DFT results

We ran r2SCAN on r2SCAN+rVV10 geometries on one Ar atom in a-SiOC (9 at.% C, H-free, Si42C10O64 supercell) (remark: not checked against measurements; the glass is a bond-switching model) and found that its solution energy at the most stable site (relative to the free gas, negative if bound, median of 5 cells) is -0.08 eV.
When Al:HfO2 in the antipolar Pbca phase, 6.25 cation% Al, with compensating V_O on 1.56% of O sites (film constrained in plane to the (001) net of the polar phase, biaxially strained by +3%, own lowest-energy orientation, alloy modeled by one Hf30Al2O63 SQS) is calculated with DFT (LDA) (remark: not checked against measurements), the calculated band gap (counting any defect levels) is 3.73 eV.
We ran DFT-PBEsol on tetragonal (P42/nmc) ZrO2 with N on 1.56% of the anion sites and F on 1.56% of the anion sites (Zr32O62NF supercell, zero stress) (remark: the same calculation in r2SCAN+rVV10 missed its lab check) and found that its mean static dielectric constant at fixed strain is 54.0, its smallest principal component of the clamped static dielectric tensor is 20.0, its intermediate principal component of the static permittivity tensor (clamped) is 68.3 and its ε_max^S (static, largest principal value) is 73.6.
We ran DFT-HSE06 on the hydrogen interstitial (H_i) in the vicinity of the Al2O3–4H-SiC(0001) interface (2.5 Å into the 4H-SiC from interface 1, the Si face, (0001), of 4H-SiC against Al2O3, bonded to 1 C + 1 Si at charge +1, bonded to 3 Si at charge -1) (remark: one site in one model) and found that its spin-only total magnetic moment of the supercell, charge state 0 is 1 μB, its IAO partial charge on H (charge state 0) is 0.01 e and its largest Hirshfeld atomic magnetic moment, on H, in charge state 0 is 0.27 μB.
We ran scalar-relativistic r2SCAN on the isolated neutral C–Tl diatomic system (lowest unrestricted SCF solution located) and found that its expectation value of the S² operator with the atoms 1.1 Å apart is 0.75, its expectation value of the S² operator with the atoms 1.2 Å apart is 0.76, its expectation value of the S² operator with the atoms 1.3 Å apart is 0.76, its expectation value of the S² operator with the atoms 1.4 Å apart is 0.76, its expectation value of the S² operator with the atoms 1.5 Å apart is 0.76 and its expectation value of the S² operator with the atoms 1.6 Å apart is 0.76.
When the reaction MoO2Cl2 → MoO2Cl* + Cl* (dissociative adsorption) on clean (10-10) surface of AlN (0.93 nm² surface cell) is calculated with r2SCAN+rVV10 (remark: this method missed its lab check on barriers; a lower path may exist; no saddle was found), the E_act, measured from the start of the reaction coordinate is 0.00 eV.
We ran TASK on r2SCAN geometries on the stacking fault (1,2) on (0001) in SiC (P63mc) (4H polytype, Zhdanov numbers counted towards the Si face, repeated every 48 Å) (remark: not checked against measurements) and found that its calculated energy gap Eg of the pristine crystal (no fault) is 2.961 eV.
When a shorted SrRuO3(001)/PbTiO3(001)/SrRuO3(001) MFM stack (tetragonal P4mm ferroelectric, RuO2 electrode termination) (17 cation planes thick, ending in PbO, cubic perovskite SrRuO3 strained to fit the film, abrupt single-domain model, planes counted from the interface that the polarization points away from) is calculated with r2SCAN+rVV10 (remark: not checked against measurements), the plane-resolved DOS at E = EF in cation plane no. 1 is 0.053 per eV per cation, the plane-resolved DOS at E = EF in cation plane no. 2 is 0.016 per eV per cation, the plane-resolved DOS at E = EF in cation plane no. 3 is 0.0017 per eV per cation, the plane-resolved DOS at E = EF in cation plane no. 4 is 0.00048 per eV per cation, the plane-resolved DOS at E = EF in cation plane no. 5 is 3.6e-05 per eV per cation and the plane-resolved DOS at E = EF in cation plane no. 6 is 1.7e-05 per eV per cation.
When an In atom (neighbours O at 2.08, 2.13, 2.16, 2.20 and 2.23 Å; nearest metal In at 3.08 Å; 4.96 Å from the defect) at an O vacancy holding one H (charge 0; as H on metal; the missing O was bonded to 3 In; nearest metals In at 2.1 Å, In at 2.5 Å, In at 2.5 Å, In at 3.3 Å and In at 3.6 Å) in amorphous In2O3 is calculated with DFT-r2SCAN (remark: a learned potential made the glass; it may ionize in a larger cell; this form is never the stable one in HSE06), the site-projected s spin magnetisation (PAW sphere) is 0.004 electrons, the p-projected spin density integrated over the atomic PAW sphere is 0.002 electrons and the l = 2 spin population in the atom's PAW augmentation sphere is 0.001 electrons.
We ran r2SCAN ΔSCF on r2SCAN+rVV10 geometries on a C atom (in a molecule with no bond to the surface; bonded to H, C and S; one of 2 alike) of intact adsorbed thiophene on amorphous Al2O3 with 7.2 OH groups/nm² (adsorption density 0.90 nm⁻²) (remark: not checked against measurements; one small patch, and a learned potential made the glass; the surface is metastable, as it has a lower form; a bond of the surface opens) and found that its core-level C 1s binding-energy shift (relative to C bonded to H, C and S in gaseous thiophene) is -0.84 eV, its initial-state part of the C 1s shift (relative to C bonded to H, C and S in gaseous thiophene) is 0.05 eV and its final-state (screening) part of the C 1s shift (relative to C bonded to H, C and S in gaseous thiophene) is -0.89 eV.
When Os_i in Al3Os2 (I4/mmm, tetragonal) (lowest-energy non-dumbbell interstitial found, in an open site) is calculated with r2SCAN + dilute-defect thermodynamics (remark: not checked against measurements; uses lower magnetic states in which it wasn't relaxed), the effective defect formation energy E_f,eff from the local Arrhenius slope of concentration at 300 °C, stoichiometric compound is 7.18 eV, the effective defect formation energy E_f,eff from the local Arrhenius slope of concentration at 300 °C, off-stoichiometric with 0.2 at.% excess Al is 7.98 eV and the effective defect formation energy E_f,eff from the local Arrhenius slope of concentration at 300 °C, off-stoichiometric with 0.2 at.% excess Os is 6.38 eV.
When an O atom (bonded to 2 In, 1 Ga and 1 Zn; 2.53 Å from the defect) at an O vacancy holding two H (charge +2; as one H on metal and a hydroxyl; the missing O was bonded to 1 In and 3 Zn; nearest metals In at 2.0 Å, Zn at 2.1 Å, Zn at 2.3 Å, Zn at 2.8 Å and Zn at 3.1 Å) in non-crystalline In–Ga–Zn oxide with [In]:[Ga]:[Zn] = 3:1:1 is calculated with DFT-r2SCAN (remark: not checked against measurements; a learned potential made the glass; without the cell's charged background, about 0.2 eV higher per unit of positive charge; with the core hole its sign may differ), the initial-state chemical shift of the O 1s binding energy from its mean in the defect-free film is 0.34 eV and the initial-state O 1s core-level binding energy shift relative to the same atom in the defect-free structure is -0.06 eV.
We ran rev-vdW-DF2//r2SCAN+rVV10 on the reaction MoCl5 → MoCl5* (between the inhibitors) at a full inhibitor layer of acetylacetone (enol) (bound by Hacac → C5H7O2* + ½ H2; 2.5 per nm²) on bare Ru(0001) (1.57 nm² cell) (remark: not checked against measurements; the inhibitors move aside, over an unknown barrier; the top may be a constrained point on the way into the layer) and found that its transition-state energy relative to the separated reactants is -0.82 eV.
We ran LAK on r2SCAN geometries on a Zn atom (bonded to 5 O; 3.58 Å from the defect) at an O vacancy (charge 0; the missing O was bonded to 3 In and 2 Zn; nearest metals In at 1.5 Å, Zn at 2.2 Å, Zn at 2.3 Å, In at 2.6 Å and In at 2.6 Å) in In-Zn-O in the amorphous phase (In:Zn at. ratio 1:5) (remark: such values missed their lab check; a learned potential made the glass) and found that its ⁶⁷Zn quadrupolar coupling constant C_Q is 15.3 MHz.
We ran B2GP-PLYP-D3(BJ)//ωB97X-D3(BJ) on gas-phase negative ion formation via e⁻ + AlCl3(NH3) → AlCl2(NH3) + Cl⁻ (remark: not checked against measurements) and found that its thermochemical threshold at 0 K is 1.81 eV.
When the pre-reaction complex of the gas-phase reaction WCl5 + Si(OH)(OSiH3)3 → W(OH)Cl4 + SiCl(OSiH3)3 (doublet; second reactant: a molecular model of a lone silanol; surface modeled: silica) is calculated with ωB97X-D3(BJ), the relative entropy at 298 K and 1 bar (vs. separated reactants) is -197.0 J/(mol K), the Σq_Hirshfeld (atoms of reactant 1) is -0.10 e and the net spin population (α − β) on the first reactant moiety is 0.98.
We ran DFT-r2SCAN on an In atom (bonded to 6 O; 3.78 Å from the defect) (the lower in shift of 2 such) at an O vacancy holding two H (charge +2; as one H on metal and a hydroxyl; the missing O was bonded to 2 In, 1 Ga and 1 Zn; nearest metals In at 1.6 Å, Ga at 2.4 Å, In at 2.5 Å, Zn at 2.8 Å and In at 3.7 Å) in non-crystalline In–Ga–Zn oxide with [In]:[Ga]:[Zn] = 4:1:1 (remark: not checked against measurements; a learned potential made the glass; without the cell's charged background, about 0.2 eV higher per unit of positive charge; with the core hole its sign may differ) and found that its initial-state chemical shift of the In 1s binding energy from its mean in the defect-free film is -0.03 eV and its initial-state In 1s core-level binding energy shift relative to the same atom in the defect-free structure is 0.05 eV.
When ZrCl3(OSiH3)⁺ → Cl⁺ + ZrCl2(OSiH3) in the gas phase is calculated with ωB97M-V//ωB97X-D3(BJ) (remark: not checked against measurements), the D(0 K) is 7.07 eV.
We ran LAK on r2SCAN geometries on an H atom (of a hydroxyl; nearest O at 0.975 and 2.06 Å; its O has Ga at 1.94 Å (which has 5 O), In at 2.26 Å (7 O)) at interstitial H (charge -1; as a hydroxyl; nearest metals Ga at 2.4 Å, In at 2.6 Å, Zn at 2.7 Å, In at 2.7 Å and In at 2.9 Å) in non-crystalline In–Ga–Zn oxide with [In]:[Ga]:[Zn] = 3:1:2 (remark: such values missed their lab check, which had only other elements; a learned potential made the glass; metals trap two of the electrons, and in HSE06 such forms are almost never as stable as charge +1; includes a lasting rearrangement of the glass) and found that its ²H NMR quadrupolar coupling parameter C_Q is 0.263 MHz and its η (EFG) is 0.07.
When SbFBr⁺ formation from gas-phase SbF2Br (e⁻ + SbF2Br → SbFBr⁺ + F + 2e⁻) is calculated with B2GP-PLYP-D3(BJ)//ωB97X-D3(BJ) (remark: not checked against measurements), the thermochemical threshold at 0 K is 13.00 eV.
We ran PBEsol on r2SCAN geometries on Mo_Al in scandium trialuminide (Al3Sc) (Pm-3m, cubic) (element-rich limits at μi = μi(pure element) or where a vacancy formation energy reaches zero, other compounds neglected) (remark: not checked against measurements) and found that its Mo impurity formation energy in the Al-rich limit, referenced to bulk Mo is 0.92 eV and its Mo impurity formation energy in the Sc-rich limit, referenced to bulk Mo is 0.29 eV.
When the reaction [C6H6N]* + MoCl5 → Cl* + [C6H6N]MoCl4 at a full inhibitor layer of aniline (bound by aniline → C6H6N* + ½ H2; 4.3 per nm²) on clean (110) surface of NiAl (supercell area 0.92 nm², p_gas = 10 Pa) is calculated with transition-state theory on optB88-vdW//r2SCAN+rVV10 (remark: not checked against measurements; a lower path may exist; from a constrained structure, not a true saddle; other bonds change too; the adsorbed precursor is ionized, so this holds only at about one per cell; the top may be a constrained point on the way into the layer; with estimated vibrations), the log10(r_net / s⁻¹) per site at 250 °C, competing reactions neglected is -12.2, the log10(r_net / s⁻¹) per site at 400 °C, competing reactions neglected is -9.6 and the log10(r_net / s⁻¹) per site at 550 °C, competing reactions neglected is -7.9.
We ran LC-ωPBE-D3(BJ)/SMD//B3LYP-D4 on NH2O⁻-induced splitting of Si(OH)3-OSiH3 (SiO2 model cluster) at its Si–O bond under aqueous conditions (with 3 extra explicit water molecules and 1 M etchant, via an associative route) (remark: this method missed its lab check) and found that its activation free energy at 25 °C (largest rise from the reactants or any earlier minimum) is 62.8 kJ mol⁻¹ and its log10 of the per-bond transition state theory rate in s⁻¹ at 25 °C in 1 M etchant is 1.8.
We ran optB88-vdW on rev-vdW-DF2 geometries on an ordered monolayer of the amine C6H7N (R-NH2 → RNH2*, R = phenyl) on unmodified copper (111) (remark: not checked against measurements; a small difference, which magnifies errors; at one density or more, not every molecule is bonded to the surface) and found that its differential reaction energy per molecule from 3.64 to 4.55 molecules/nm² (negative = favorable) is -1.0 eV and its differential reaction energy per molecule from 4.55 to 5.21 molecules/nm² (negative = favorable) is 0.4 eV.
We ran ωB97X-D3(BJ) on gaseous ZrCl(OMe)3⁻ (doublet, anion of: chlorotrimethoxozirconium) (remark: the ion is at best metastable) and found that its charge on the Zr atom from Hirshfeld population analysis (HPA) is 0.48 e, its charge on the Cl atom from Hirshfeld population analysis (HPA) is -0.40 e, its q_Hirshfeld per OCH₃ ligand is -0.37 e, its spin population (Hirshfeld) of the zirconium atom is 0.88, its spin population (Hirshfeld) of the chlorine atom is 0.03 and its Hirshfeld spin population ρs of each OCH₃ ligand is 0.03.
When the gas-phase dissociation WBr2 → WBr + Br is calculated with r2SCAN-D4//ωB97X-D3(BJ) (remark: not checked against measurements), the 0 K bond dissociation energy is 3.95 eV.
When the ligand transfer F* + Si(CH3)4 → CH3* + SiF(CH3)3, which hands CH3 to the added Al atom (originally bonded to 5 F) on α-AlF3(01-12) with one extra AlF3 formula unit (1.92 nm² surface cell) is calculated with rev-vdW-DF2//r2SCAN+rVV10 (remark: r2SCAN+rVV10 missed its lab check on barriers; a higher saddle may lie on the way; the barrier may be largely the molecule's release from another site), the reaction barrier with respect to the adsorbed reactant is 1.32 eV, the transition-state energy relative to the separated reactants is 0.60 eV and the barrier for the reverse step, starting from the adsorbed products is 1.56 eV.
When the reaction Hf(NMe2)4 → Hf(NMe2)3* + NMe2* (Hf(NMe2)4 = tetrakis(dimethylamido)hafnium) at a full inhibitor layer of trimethoxy(propyl)silane (bound by Si(nPr)(OMe)3 → SiC6H15O3* + ½ H2; 1.8 per nm²) on bare Pt(111) slab (1.67 nm² supercell) is calculated with r2SCAN+rVV10 (remark: an unconfirmed saddle), the atoms-in-molecules (AIM) charge of the reacting Pt atom at the transition state is 0.06 e, the atoms-in-molecules (AIM) charge of the reacting Hf atom at the transition state is 2.48 e and the atoms-in-molecules (AIM) charge of the reacting N atom at the transition state is -1.09 e.
When the hydrolysis of the Si–C bond of Si(OSiH3)(OH)2-CH3 (a low-k organosilicate cluster model) in aqueous solution (+3 explicit H2O, pure H2O, associative) is calculated with LC-ωPBE-D3(BJ)/SMD//B3LYP-D4 (remark: this method missed its lab check), the relative Gibbs energy of the pre-reactive complex (25 °C, separated reactants as zero) is 13.6 kJ mol⁻¹, the free-energy difference at 25 °C (first intermediate, an adduct, minus separated reactants) is 106.1 kJ mol⁻¹, the TS2 free energy vs. free reactants (2 H transfers, 25 °C) is 108.9 kJ mol⁻¹, the ΔG(separated reactants → adduct Int2) at 25 °C is 61.7 kJ mol⁻¹, the Gibbs energy of the third transition state relative to the separated reactants (Si-C breaks and 2 H transfers, 25 °C) is 202.6 kJ/mol and the Gibbs free energy of the product complex relative to the separated reactants at 25 °C is -72.1 kJ mol⁻¹.
We ran DFT-r2SCAN on an In atom (neighbours O at 2.09, 2.11, 2.13, 2.17, 2.40 and 2.55 Å; nearest metal Zn at 2.80 Å; 4.37 Å from the defect) at an O vacancy (charge +1; the missing O was bonded to 1 In, 1 Ga and 1 Zn; nearest metals In at 2.2 Å, Ga at 2.5 Å, Zn at 2.6 Å, Zn at 2.7 Å and In at 3.4 Å) in non-crystalline In–Ga–Zn oxide with [In]:[Ga]:[Zn] = 3:2:1 (remark: a learned potential made the glass; it may ionize in a larger cell; this form is never the stable one in HSE06) and found that its site-projected s spin magnetisation (PAW sphere) is 0.009 electrons, its p-projected spin density integrated over the atomic PAW sphere is 0.000 electrons and its l = 2 spin population in the atom's PAW augmentation sphere is 0.000 electrons.
When vapor-phase NH3 addition to WOF4 producing W(NH2)(OH)F4 is calculated with transition-state theory with Eckart tunneling on PW6B95-D3(BJ)//ωB97X-D3(BJ) (ωB97X-V for some structures) (remark: not checked against measurements; may be far slower at low pressure), the common logarithm of the high-pressure limiting rate coefficient in cm³ molecule⁻¹ s⁻¹ at 100 °C is -28.5, the common logarithm of the high-pressure limiting rate coefficient in cm³ molecule⁻¹ s⁻¹ at 200 °C is -25.2, the common logarithm of the high-pressure limiting rate coefficient in cm³ molecule⁻¹ s⁻¹ at 300 °C is -23.1 and the common logarithm of the high-pressure limiting rate coefficient in cm³ molecule⁻¹ s⁻¹ at 400 °C is -21.6.
We ran LAK on r2SCAN geometries on an In atom (bonded to 4 O and 1 H; to 5 O without the defect; 2.06 Å from the defect) at an O vacancy holding one H (charge +1; as H on metal; the missing O was bonded to 1 In, 1 Ga and 2 Zn; nearest metals Zn at 1.8 Å, In at 2.2 Å, Zn at 2.3 Å, Zn at 3.0 Å and Ga at 3.1 Å) in amorphous InGaZnO4 generated with a cooling rate of 3 K/ps (remark: such values missed their lab check, which had only other elements; a learned potential made the glass) and found that its C_Q(¹¹⁵In) is -201 MHz.